Calculated properties

formula	symmetry	theory	remark	E_mix (ref. LaPt₃Al₂ and LaCo₃Al₂, both P6/mmm) [meV atom⁻¹]
Al₂CoLaPt₂	Cccm	PBEsol	doubtful: the cell and its end members may not have kept one structure	-31.82